First-principles data

r²SCAN predicts that the (101) surface of K₂NaAlO₃ [Cmme] has a surface energy of 0.7 J/m².

r²SCAN predicts that the (111) surface of MgPt [P2₁3] has a surface energy of 1.4 J/m².

r²SCAN predicts that the (10-11) surface of LiFe6Ge5 [R-3m] has a surface energy of 1.3 J/m².

r²SCAN predicts that the (10-11) surface of DyPdIn [P-62m] has a surface energy of 1.3 J/m².

r²SCAN gives the (110) surface of CaAg₉Al₂ [I4₁/amd] a surface energy of 0.9 J/m².

r²SCAN predicts that the (105) surface of Ca₅Ac₂ [I4/mmm] has a surface energy of 0.6 J/m².

r²SCAN predicts that the (013) surface of ZrCuSn [Pnma] has a surface energy of 1.5 J/m².

r²SCAN gives the (021) surface of La₂Rh₂Sn [C2/c] a surface energy of 1.0 J/m².

r²SCAN gives the (110) surface of galena (lead(II) sulfide) a surface energy of 0.3 J/m².

r²SCAN predicts that the (211) surface of Ba₃LaH₈ [Pm-3m] has a surface energy of 0.5 J/m².

r²SCAN gives the (30-31) surface of CaIr₃B₂ [P6/mmm] a surface energy of 2.2 J/m².

r²SCAN predicts that the (10-11) surface of NaCaP [P-62m] (remark: may be polar) has a surface energy of 0.7 J/m².

r²SCAN predicts that the (010) surface of Y3GeSe2 [Immm] has a surface energy of 0.7 J/m².

r2SCAN+rVV10 gives the (100) surface of zinc-blende indium phosphide a surface energy of 1.1 J/m². In experiments on InP (F-43m), the surface energy is 0.86 J/m² ((110) face, fracture surface energy).

r²SCAN predicts that the (01-11) surface of Sr₂(CN₂)F₂ [P-3m1] has a surface energy of 0.4 J/m².

r²SCAN gives the (331) surface of Ni [Fm-3m] a surface energy of 2.5 J/m². Measurements on Ni (Fm-3m) find a mean surface energy of 2.28 J/m² (crystal-vapor).

r2SCAN+rVV10 gives the (221) surface of Rb₂S₃ (rubidium trisulfide) [Cmc2₁] a surface energy of 0.3 J/m².

r2SCAN+rVV10 gives the (101) surface of chalcopyrite ZnGeSb₂ a surface energy of 0.7 J/m².

r²SCAN predicts that the (130) surface of Sr₂ScF₇ [P2₁/c] has a surface energy of 0.5 J/m².

r²SCAN predicts that the (001) surface of IrSb₂ [P2₁/c] has a surface energy of 1.1 J/m².

r2SCAN+rVV10 predicts that the (0001) surface of TlDyS2 [R-3m] (remark: may be polar) has a surface energy of 0.9 J/m².

r²SCAN predicts that the (10-14) surface of rhombohedral LaFeO3 [R-3c] has a surface energy of 1.1 J/m².

r²SCAN predicts that the (100) surface of Fe₇Ni₅ [P4/mmm] has a surface energy of 2.5 J/m².

r²SCAN predicts that the (11-20) surface of perovskite lanthanum tungsten nitride has a surface energy of 1.4 J/m².